First-principles data

compound & symmetry & theory & distance to the next valence band of its spin [eV] \\
\hline
NaMn(CO$_{3}$)$_{2}$ & P-1 & r²SCAN+U & 0.47 \\